bare Cu(100) substrate, ordered monolayer of the phosphonic acid C12H11O3P (R-PO(OH)2 → RPO3H* + ½ H2, R = biphenyl-4-yl), 4.51 molecules per nm², 2 per cell; optB88-vdW on rev-vdW-DF2 geometries (remark: not checked against measurements); SAM formation energy per molecule vs the unfunctionalized surface and gas-phase precursor (negative if exothermic): -2.71 eV
clean anatase TiO2(101) surface, ordered monolayer of the thiol C11H24S (R-SH → RS* + H*, R = undecyl, H* on a surface anion), 5.17 molecules per nm², 2 per cell; optB88-vdW on rev-vdW-DF2 geometries (remark: not checked against measurements; protons moved, so the layer isn't quite the equation's product); SAM formation energy per molecule vs the unfunctionalized surface and gas-phase precursor (negative if exothermic): -2.05 eV
bare monoclinic HfO2(-111), ordered monolayer of the thiol C11H24S (R-SH → RS* + H*, R = undecyl, H* on a surface anion), 4.58 molecules per nm², 2 per cell; BEEF-vdW on rev-vdW-DF2 geometries (remark: not checked against measurements; protons moved, so the layer isn't quite the equation's product); SAM formation energy per molecule vs the unfunctionalized surface and gas-phase precursor (negative if exothermic): -1.23 eV
bare Mo(110) substrate, ordered monolayer of the thiol C2H6S (R-SH → RS* + ½ H2, R = ethyl), 4.77 molecules per nm², 1 per cell; optB88-vdW on rev-vdW-DF2 geometries (remark: not checked against measurements); SAM formation energy per molecule vs the unfunctionalized surface and gas-phase precursor (negative if exothermic): -2.53 eV